Compound & Symmetry & System & Method & Remark & Result \\
\hline
cadmium sulfide (CdS) & P6$_{3}$mc, hexagonal & four-layer cubic inclusion on (0001), both interfaces combined, period 54 Å & r2SCAN meta-GGA & not checked against measurements & theoretical narrowing of the energy gap E$_{g}$ 0.054 eV; valence band edge shift with respect to the perfect crystal 0.021 eV; E$_{CBM}$ − E$_{CBM}$(perfect crystal) -0.033 eV \\
alpha-alumina & - & (Si$_\text{Al}$–V$_\text{Al}$) defect complex, charge 0, spin 1, about C1 symmetry, nucleus: Al with 6 O at 1.84 to 1.99 Å, 1.87 Å from the atom with the most spin, mean of 2 alike & HSE06 hybrid DFT & the isotropic part lacks core polarization & isotropic component of the aluminum-27 hyperfine interaction -9.70 MHz; ²⁷Al dipolar hyperfine coupling b (A$_{∥}$ = a$_{iso}$ + 2b) 0.65 MHz \\
trimolybdenum silicide (Mo$_{3}$Si) & Pm$\bar{3}$n, cubic & Mo–vacancy pair on the Si sublattice & r2SCAN meta-GGA & not checked against measurements & ΔV$_{m}$ 5.5 Å³; attempt frequency from Vineyard theory 230 THz; magnitude of the imaginary frequency at the saddle point 2.2 THz \\
epitaxial Al$_{0.25}$Ga$_{0.75}$N constrained to the in-plane lattice of its GaN(0001) substrate & - & Al atom (bonded to 4 N at 1.86 to 1.91 Å; 3.8 Å from the defect's centre; 1.6 Å into the Al0.25Ga0.75N from the interface at the Ga face (0001) of GaN) at interstitial H (charge -1; 2.3 Å into the Al0.25Ga0.75N from the interface at the Ga face (0001) of GaN) in a stack & r2SCAN ΔSCF on HSE06 geometries & atoms' shifts narrowly missed their lab check; one small model of the interface; the alloy is an ordered stand-in; the frozen core made Al's shifts 12% off in test molecules & Al 2p core-level shift relative to the mean binding energy inside defect-free Al$_{0.25}$Ga$_{0.75}$N -0.45 eV \\
monoclinic hafnium oxide & P2$_{1}$/c, monoclinic & Co$_\text{Hf}$, net magnetization 5 μB (q = 0), 4 μB (q = -1) & r2SCAN meta-GGA & the same atoms are lower as another defect; the spin is unsure; the host also self-traps holes; such barriers missed their lab check, and real ones can be far lower & classical h⁺ capture barrier (CCD curve crossing, q$_{initial}$ = -1) 0.00 eV; Marcus barrier for hole capture in charge state -1 0.00 eV \\
polar o-ZrO$_{2}$ co-doped on the cation sublattice with In (6.25%) and Nb (6.25%) & - & 0 GPa, one Zr$_{28}$In$_{2}$Nb$_{2}$O$_{64}$ quasirandom supercell, lowest of the unconstrained ferroelectric switching paths found, 32 formula units & r2SCAN+rVV10 & - & transition-state volume per cation 33.98 Å³; theoretical bandgap energy (at the transition state) 3.7 eV \\
Hf$_{5}$ZnSb$_{3}$ & P6$_{3}$/mcm, hexagonal & r2SCAN-optimized geometry & HSE06 + Boltzmann transport with a constant mean free path & the same calculation in r2SCAN missed its lab check & ordinary Hall effect (OHE) coefficient in a weak a-axis magnetic field at 295 K (negative for electrons) 6.17 ×10⁻¹⁰ m³/C; low-field ordinary Hall coefficient R$_{H}$ at 295 K for B ∥ c -14.5 ×10⁻¹⁰ m³/C; 295 K ordinary Hall coeff. (low field, avg. over directions, − for electrons, + for holes) -0.731 ×10⁻¹⁰ m³/C \\
CaNi$_{2}$Zn$_{3}$ & P6/mmm, hexagonal & r2SCAN-optimized geometry & LAK & - & (ρ₀λ)_a, constant mean free path 19.0 ×10⁻¹⁶ Ω m²; (ρ₀λ)_c, constant mean free path 8.37 ×10⁻¹⁶ Ω m²; resistivity × mean free path (constant MFP, based on direction-averaged conductivity) 13.4 ×10⁻¹⁶ Ω m² \\